First-principles data

The (100) surface of BaIrSnGe [P4/nmm] (6.3 Å film) was studied in r2SCAN+D3(BJ) (remark: doubtful), where its average DOS within approximately ±0.2 eV of the Fermi level equals 0.512 states/eV per atom.

Within MS-B86bl, a thin film exposing the (001) face of cobalt diselenide (CoSe2) (approximately 10 Å thick, with S on the outermost Se sites) is found to have an average DOS within approximately ±0.2 eV of the Fermi level of 0.444 states/eV per atom, a spin polarization near E_F of 12.10 % and a maximum local spin moment of 0.613 μB.